DFT results

intermetallic Pt<sub>3</sub>Cu<sub>3</sub>Ga<sub>2</sub> (Pmmm, orthorhombic), constrained to the Ag<sub>3</sub>Cu<sub>3</sub>Ga<sub>2</sub> lattice by GGA-PBEsol → Debye temperature Θ<sub>D</sub> from the average sound velocity 271.9 K
BeCdHgTe<sub>3</sub> (beryllium cadmium mercury telluride) (P3m1, trigonal) by r²SCAN → Debye temperature Θ<sub>D</sub> from the average sound velocity 174.5 K
Ca<sub>4</sub>AsS<sub>2</sub>Cl (I4/mmm, tetragonal) by WC → Debye temperature Θ<sub>D</sub> from the average sound velocity 395.4 K
W<sub>2</sub>GaC (tungsten gallium carbide) (R3m, rhombohedral) by r²SCAN → Debye temperature Θ<sub>D</sub> from the average sound velocity 337.2 K
ordered Ga<sub>0.2</sub>Al<sub>0.8</sub>P (I-4m2, tetragonal), constrained to the GaAl<sub>4</sub>As<sub>5</sub> lattice by r²SCAN → Debye temperature Θ<sub>D</sub> from the average sound velocity 517.4 K
Pt2Ag (I4/mmm) by GGA-PBEsol → Debye temperature Θ<sub>D</sub> from the average sound velocity 247.7 K
Sr<sub>2</sub>AsCl (R-3m, rhombohedral) by GGA-PBEsol → Debye temperature Θ<sub>D</sub> from the average sound velocity 232.4 K
intermetallic ZrTaNb (P3m1, trigonal) by GGA-PBEsol → Debye temperature Θ<sub>D</sub> from the average sound velocity 235.2 K
NaAg₂AlCl₆ (R3, No. 146) by GGA-PBEsol → Debye temperature Θ<sub>D</sub> from the average sound velocity 198.4 K
intermetallic Au<sub>7</sub>Cu (Fmmm, orthorhombic) by r²SCAN → Debye temperature Θ<sub>D</sub> from the average sound velocity 134.1 K
CuCd<sub>2</sub>ScTe<sub>4</sub> (copper cadmium scandium telluride) (I-42m, tetragonal) by GAM → Debye temperature Θ<sub>D</sub> from the average sound velocity 159.3 K
SrPb<sub>2</sub>Te<sub>3</sub> (strontium lead telluride) (P-3m1, trigonal) by r²SCAN → Debye temperature Θ<sub>D</sub> from the average sound velocity 186.4 K
RuPd4IrSi3 (Amm2) by GGA-PBEsol → Debye temperature Θ<sub>D</sub> from the average sound velocity 334.6 K
In5NAs3Sb (R3m) by PET-OMat-S (machine-learned potential) → Debye temperature Θ<sub>D</sub> from the average sound velocity 203.5 K
Hf<sub>2</sub>C (hafnium carbide) (P-3m1, trigonal) by AM05 → Debye temperature Θ<sub>D</sub> from the average sound velocity 308.3 K
Pb<sub>3</sub>HgSSe<sub>3</sub> (Cm, monoclinic) by GGA-PBEsol → Debye temperature Θ<sub>D</sub> from the average sound velocity 158.4 K, directional harmonic mean hole mass ⟨1/m<sub>h</sub>*⟩⁻¹ 0.340 m_e
NbCo2B4 (Immm), on the lattice of CrCo2B4 by GGA-PBEsol → Debye temperature Θ<sub>D</sub> from the average sound velocity 972.3 K
Mg<sub>2</sub>ScSbO<sub>6</sub> (R3, rhombohedral) by BEEF-vdW → Debye temperature Θ<sub>D</sub> from the average sound velocity 650.7 K
quaternary Heusler MnRhCoSn by r²SCAN → Debye temperature Θ<sub>D</sub> from the average sound velocity 380.6 K
Na2SnBr4 (Cmmm) by WC → Debye temperature Θ<sub>D</sub> from the average sound velocity 149.2 K
ordered Hf<sub>0.5</sub>Zr<sub>0.5</sub>Ag<sub>4</sub> (C2/m, monoclinic) by r²SCAN → Debye temperature Θ<sub>D</sub> from the average sound velocity 219.4 K
ordered InP<sub>0.6</sub>As<sub>0.4</sub> (C2, monoclinic) by GFN1-xTB (tight binding) → Debye temperature Θ<sub>D</sub> from the average sound velocity 226.8 K
intermetallic Pt<sub>16</sub>ZrBi (C2/m, monoclinic) by r²SCAN → Debye temperature Θ<sub>D</sub> from the average sound velocity 240.3 K
CaLaLiSSe<sub>2</sub> (Cmcm, orthorhombic) by GGA-PBEsol → Debye temperature Θ<sub>D</sub> from the average sound velocity 240.7 K